{"formula": "Ba3TeO6", "sg": "I41/a", "xc": "HSE06", "theoretical bandgap [eV]": 5.21}
{"formula": "Zn2AuInTe4", "sg": "Pc", "xc": "HSE06", "theoretical bandgap [eV]": 1.09}